Crystal; System; Method; Remark; Binding energy against the free atom (positive if bound) [eV]
one Mo adatom on Si(111):H (one H on each surface Si); allowing chemical reaction with the surface; DFT (PBEsol); "the same calculation in r2SCAN+rVV10 missed its lab check; it reacts with the surface, and a lower structure may well be missing"; 4.39
single Ir adatom on α-cristobalite SiO2(101) with 4.9 Si-CH3 per nm²; unreacted adsorbed state; rev-vdW-DF2; "the same calculation in r2SCAN+rVV10 missed its lab check; rests on an intact structure that is metastable against reacting with the surface"; 0.46